When Al₇C [P3, no. 143] is calculated with r2SCAN, the net magnetic moment μ is 0.0 μB per atom.

When V2Mo3S10 [Cmcm] is calculated with r2SCAN+rVV10 (remark: the magnetic order is undecided), the net magnetic moment μ is 0.1 μB per atom.

We ran r2SCAN on CaTiAs₂ [P4/nmm, no. 129] and found that its net magnetic moment μ is 0.0 μB per atom.

When HoMnPS [Pmn2₁, no. 31] is calculated with r2SCAN+rVV10 (remark: 4f moments left out), the net magnetic moment μ is 0.0 μB per atom.